DFT results

Task: estimate the DFT (LDA) result for KCoSe2 (R3m) (remark: without LO-TO splitting).
Answer: highest-frequency Γ mode without LO–TO splitting 274 cm^-1

Task: estimate the DFT-PBEsol result for ZnPdNiIn (F-43m) (remark: without LO-TO splitting).
Answer: highest-frequency Γ mode without LO–TO splitting 192 cm^-1

Task: estimate the DFT-PBEsol result for EuCa3Zn2 (P4mm) (remark: without LO-TO splitting).
Answer: highest-frequency Γ mode without LO–TO splitting 172 cm^-1

Task: estimate the SevenNet-l3i5 (machine-learned potential) result for MgPt2In (I4/mmm) (remark: without LO-TO splitting).
Answer: highest-frequency Γ mode without LO–TO splitting 263 cm^-1

Task: estimate the HSE06+D3 result for InSiTe3 (P-31m) (+0.8% biaxial strain in the (0001) plane) (remark: without LO-TO splitting).
Answer: highest-frequency Γ mode without LO–TO splitting 500 cm^-1

Task: estimate the WC result for AgLaO2 (R-3m) (remark: without LO-TO splitting).
Answer: highest-frequency Γ mode without LO–TO splitting 575 cm^-1

Task: estimate the AM05 result for NiCu2 (I4/mmm) (-2.4% uniaxial strain along [110]) (remark: without LO-TO splitting).
Answer: highest-frequency Γ mode without LO–TO splitting 262 cm^-1

Q: What does DFT-PBEsol give for Ti4MoWC4 (Pm) (+1.5% biaxial strain in the (001) plane) (remark: without LO-TO splitting)?
A: The highest-frequency Γ mode without LO–TO splitting is 689 cm^-1.

Task: estimate the DFT-r2SCAN result for Cs2HfCl4Br2 (C2/m) (+1% biaxial strain in the (100) plane) (remark: without LO-TO splitting).
Answer: highest-frequency Γ mode without LO–TO splitting 306 cm^-1

Q: What does DFT-r2SCAN give for GaAl3As2PSb (Pm) (+1% biaxial strain in the (001) plane) (remark: without LO-TO splitting)?
A: The highest-frequency Γ mode without LO–TO splitting is 406 cm^-1.

Q: What does DFT-HSE06 give for CoSn2 (I4/mcm) (-3% uniaxial strain along [110]) (remark: without LO-TO splitting)?
A: The highest-frequency Γ mode without LO–TO splitting is 239 cm^-1.

Q: What does DFT-PBEsol give for Ca4Au4BiSb3 (P-43m) (on the lattice of Sr4Au4BiSb3) (remark: without LO-TO splitting)?
A: The highest-frequency Γ mode without LO–TO splitting is 171 cm^-1.